{"compound": "sodium tetrabromogallate (NaGaBr4)", "space_group": "Pnma", "method": "r²SCAN+rVV10", "mean Bader basin volume (Na) [Å³]": 10.2, "mean Bader basin volume (Ga) [Å³]": 12.4, "mean Bader basin volume (Br) [Å³]": 40.1}
{"compound": "LiAgIn2S4", "space_group": "I-4", "method": "r²SCAN", "distance to the next valence band [eV]": 0.00}
{"compound": "Sc5Mg2Hf", "space_group": "I4/mmm", "method": "r²SCAN", "permittivity at 633 nm (ε1)": -2.9, "permittivity at 633 nm (ε2)": 21}
{"compound": "TlAg2SbCl6", "space_group": "R-3", "method": "r²SCAN+rVV10 shifted to the HSE06 gap", "refractive index at 589 nm (across c)": 2.23, "refractive index at 589 nm (along c)": 2.27}
{"compound": "Cm4Po3S4", "space_group": "C2/m", "method": "r²SCAN+rVV10", "electron mass (along [10−1]) [m_e]": 0.11, "electron mass (along b) [m_e]": 6.7, "electron mass (along [101]) [m_e]": 10}
{"compound": "Ir5Ga", "space_group": "Cmmm", "method": "r²SCAN", "states at the Fermi level per eV per atom of its element (Ir 5d)": 0.93, "states at the Fermi level per eV per atom of its element (Ga 4s)": 0.024, "states at the Fermi level per eV per atom of its element (Ga 4p)": 0.094}
{"compound": "Sc4Pd2PtAu", "space_group": "R-3m", "method": "r²SCAN", "unscreened plasma energy of free electrons [eV]": 5.19, "least unscreened plasma energy over polarisations [eV]": 5.13, "lowest plasmon [eV]": 11.72, "plasmonic quality −ε1/ε2 at 633 nm": 0.92, "sunlight absorbed by an opaque piece [%]": 37, "daylight through a 10 nm film [%]": 59}
{"compound": "BiSnF5", "space_group": "Cm", "method": "r²SCAN", "mean electron effective mass [m_e]": 1.10}